According to SG4, Hf2ZrS3Se3 (P3m1) (at 2 GPa) (remark: doubtful: the gap is so narrow that the bands may be crossed or inverted) has a calculated minimum direct band gap of 0.874 eV. At the HSE06 level, AcGaF6 (R-3m) (at 16 GPa) shows a calculated minimum direct band gap of 9.383 eV. At the PBEsol+SOC level, AgAlSiS4 (I-4) (-0.5% biaxial strain in the (001) plane) shows a calculated minimum direct band gap of 2.993 eV. At the PBE0+SOC level, CdSnGeZnO4 (Pm) (+4.5% shear strain between [010] and [001]) shows a calculated minimum direct band gap of 2.826 eV, a strain energy of 1.610 meV/atom and a shear stress τ of 0.769 GPa. According to HSE06, RbCa2Cl5 (Immm) (at 1.5 GPa) has a calculated minimum direct band gap of 6.341 eV. At the HSE06 level, Pb3SnSe3Te (R3m) shows a calculated minimum direct band gap of 0.624 eV. At the HISS level, LaIrH6 (R-3m) (+2.4% biaxial strain in the (11-20) plane, other dimensions held) shows a calculated minimum direct band gap of 4.682 eV. According to TASK, SnZr2Se3S3 (P1) has a calculated minimum direct band gap of 1.171 eV. According to LDA, ZrSnO4 (Cmmm) has a calculated minimum direct band gap of 2.072 eV. According to HSE06, wurtz-stannite ZnCu2SiS4 has a calculated minimum direct band gap of 2.654 eV. When ZnCu2SiS4 (Pmn21) is measured, the smallest direct gap is 3.39 eV (wurtz-stannite, single crystal, E perpendicular to c, extrapolated to 0 K, piezoreflectance). According to HSE06, ZrO2 (P42/nmc) has a calculated minimum direct band gap of 5.757 eV. Experimentally, ZrO2 (tetragonal, P42/nmc) has a smallest direct gap of 5.87 eV (film, nanostructure, 5 nm layers in Al2O3 nanolaminate, Al2O3 absorption subtracted, optical transmission and reflection). At the HSE06 level, CsRbTeF6 (P3) (-0.5% biaxial strain in the (0001) plane) shows a calculated minimum direct band gap of 6.206 eV. According to MVS, Ca5B3O9F (Cm) (+1.5% uniaxial strain along [010], other dimensions held) has a calculated minimum direct band gap of 5.170 eV. At the PBEsol level, ZnGa2S2Te2 (C2) shows a calculated minimum direct band gap of 0.928 eV. At the HSE06 level, MgLa2TiO6 (R-3) shows a calculated minimum direct band gap of 5.047 eV. According to PBEsol, CaNb2O6 (C2/m) (+1% biaxial strain in the (001) plane, other dimensions held) has a calculated minimum direct band gap of 3.646 eV.